Calculated properties

| Formula | Case | Method | Remark | ΔEB(Zn 1s, initial state) with respect to the pristine-film Zn average [eV] |
|---|---|---|---|---|
| amorphous InGaZnO4 of low density (4.75 g/cm³) | Zn atom (neighbours O at 1.90, 1.91, 1.97 and 1.98 Å; nearest metal Zn at 2.91 Å), defect-free, quenched sample 4 | r2SCAN | not checked against measurements; a learned potential made the glass | -0.61 |